First-principles data

With rev-vdW-DF2, we obtain for CoPtO$_2$ [R$\bar{3}$m] (remark: doubtful) a density of electronic states g(E) within roughly 0.2 eV on either side of the Fermi level of 0.177 states/eV per atom and a mean Fermi speed of 5.982 10⁵ m/s.

With GGA-PBE, we obtain for the (0 1 0) face of Nb$_2$TaCN$_2$ [Imm2] (4.4 Å film) a density of electronic states g(E) within roughly 0.2 eV on either side of the Fermi level of 0.372 states/eV per atom.

Calculations on the (0 0 1) face of bcc iron (5.7 Å film) with GGA-PBEsol yield a density of electronic states g(E) within roughly 0.2 eV on either side of the Fermi level of 1.422 states/eV per atom, a spin polarization near E$_F$ of -64.75 % and a max. atomic spin moment m$_s$ of 2.880 μ_B.

With r²SCAN+rVV10, we obtain for titanium monosilicide [Cmmm] a density of electronic states g(E) within roughly 0.2 eV on either side of the Fermi level of 0.511 states/eV per atom.

With DFT-LDA, we obtain for the (1 1 0) face of Al$_2$NiCo [P4/mmm] (4.0 Å film) a density of electronic states g(E) within roughly 0.2 eV on either side of the Fermi level of 0.846 states/eV per atom.

With GGA-PBEsol, we obtain for Cu$_4$NbTi [Amm2] a density of electronic states g(E) within roughly 0.2 eV on either side of the Fermi level of 0.632 states/eV per atom.

With DFT-LDA, we obtain for CuPt-ordered In$_2$AsSb [R3m] (remark: doubtful) a density of electronic states g(E) within roughly 0.2 eV on either side of the Fermi level of 0.031 states/eV per atom.

Calculations on the (1 1 1) face of fluorite-type cobalt disilicide (12.3 Å film) with GGA-PBE yield a density of electronic states g(E) within roughly 0.2 eV on either side of the Fermi level of 0.523 states/eV per atom.

Calculations on the (100) surface of HfCoNiSi2 [I-4m2] (7.4 Å film) with GGA-PBE yield a density of electronic states g(E) within roughly 0.2 eV on either side of the Fermi level of 0.755 states/eV per atom.

With GGA-PBEsol, we obtain for VNbC [P3m1] a density of electronic states g(E) within roughly 0.2 eV on either side of the Fermi level of 0.608 states/eV per atom and a mean Fermi speed of 2.345 10⁵ m/s.

Calculations on the (0 1 0) face of Co$_2$FeMn [Immm] (4.1 Å film) with GGA-PBE (remark: doubtful) yield a density of electronic states g(E) within roughly 0.2 eV on either side of the Fermi level of 0.953 states/eV per atom.

With GGA-PBEsol, we obtain for the (110) surface of fluorite-type Al2Cu [Fm-3m] (4.0 Å film) (remark: doubtful: the k-mesh, or the interpolation on it, may be too coarse) a density of electronic states g(E) within roughly 0.2 eV on either side of the Fermi level of 0.417 states/eV per atom.

Calculations on the (110) surface of Ta2GaAl [Pmmm] (9.3 Å film) with GGA-PBE yield a density of electronic states g(E) within roughly 0.2 eV on either side of the Fermi level of 0.583 states/eV per atom.

With PBE+D3(BJ), we obtain for the (1 1 1) face of silver [Fm$\bar{3}$m] (4.8 Å film) (remark: doubtful) a density of electronic states g(E) within roughly 0.2 eV on either side of the Fermi level of 0.300 states/eV per atom.

Calculations on the (0001) face of GaMn$_3$ [P6$_3$/mmc] (6.1 Å film) with DFT-LDA yield a density of electronic states g(E) within roughly 0.2 eV on either side of the Fermi level of 1.396 states/eV per atom, a spin polarization near E$_F$ of 15.27 % and a max. atomic spin moment m$_s$ of 0.285 μ_B.

Calculations on Mn3Ir [P63/mmc] with GGA-PBE yield a density of electronic states g(E) within roughly 0.2 eV on either side of the Fermi level of 1.108 states/eV per atom.